Within rev-vdW-DF2, MoCp(CO)2(NO) adsorbed on Mo(321) precovered with 10.8 O per nm² (surface cell area 1.67 nm²) is found to have a longest C-O bond length in the adsorbate of 1.41 angstrom, a Mo-N bond length of the adsorbed species of 2.04 angstrom and a N-O bond length of the adsorbed species of 1.38 angstrom.